compound & space group & case & theory & volume [Å³ per atom] \\
\hline
monoclinic Cu2 In2 S3 Se1 & C2 & (001) plane strained biaxially by -0.5% & PBEsol & 21 \\